Calculated properties

Calculations on TaCrC2 [R-3m] with AM05 yield a calculated band gap of 0.00 eV.